Calculated properties

r2SCAN meta-GGA predicts that Rh4SiAs3 in Pm has a compression modulus of 181 GPa.
r2SCAN meta-GGA predicts that B3 Li3 Nd2 O9 in P21/c, #14 has a compression modulus of 111 GPa.
r2SCAN meta-GGA gives Cu1 Rh2 Sr1 in R3m, #160 a compression modulus of 82 GPa.
r2SCAN meta-GGA predicts that HfCuZn11 in C2/m has a compression modulus of 113 GPa.
r2SCAN meta-GGA gives O11 Pb1 Ta4 in R32, #155 a compression modulus of 183 GPa.
r2SCAN meta-GGA predicts that C1 Sc4 Sn2 in I4/mmm, #139 has a compression modulus of 84 GPa.
r2SCAN meta-GGA predicts that Au1 Ir1 S4 in P2/m, #10 has a compression modulus of 69 GPa.
r2SCAN meta-GGA gives ternary skutterudite Rh2Ge3S3 in R-3, #148 a compression modulus of 122 GPa.
r2SCAN+rVV10 gives La6 P2 S1 Te3 in C2/m, #12 a compression modulus of 69 GPa.
r2SCAN meta-GGA gives Ag1 Al4 in R-3m, #166 a compression modulus of 98 GPa.
r2SCAN meta-GGA gives N3 Ti1 Zr2 in Immm, #71 a compression modulus of 265 GPa.
r2SCAN meta-GGA gives Au3 Bi1 Ga2 in Pmmn, #59 a compression modulus of 84 GPa.